Calculations on HfS2 (P-3m1) with P on 1.04% of the S sites (3.1×10²⁰ cm⁻³) (layered bulk crystal, periodic neutral dopants, pristine r2SCAN+rVV10 cell, no SOC) with r2SCAN on r2SCAN+rVV10 geometries (remark: not checked against measurements) yield a computed average energy of the spin-minority P p gap state, referenced to the valence-band maximum of 0.50 eV, a computed lower band edge of the minority-spin P p defect band within the gap, above EV of 0.47 eV, a computed top of the minority-spin P p level in the gap above the valence band edge of 0.53 eV, a filling of the minority-spin P p level in the gap of 0.0 % and a P site projection of the spin-minority P p-derived gap state of 32 %.